DFT results

Crystal & System & Method & Remark & Length of the shortest gallium–oxygen bond [Å] & Ga-O bond length (max) [Å] & Ga–N(ads) bond length [Å] \\
\hline
beta-Ga2O3 (010) (clean surface) & surface Ga atom (bonded to 3 O, and to N of the adsorbate; 0.2 Å below the adsorbate-free surface's top heavy atom; one of 3 alike) beside intact adsorbed Hf(NMe2)4, adsorbate coverage of 0.73 per nm² & r2SCAN+rVV10 & the surface is metastable, as it has a lower form; partly dissociated, with a bond stretched by over 18%; a bond of the surface opens & 1.79 & 1.94 & 1.96 \\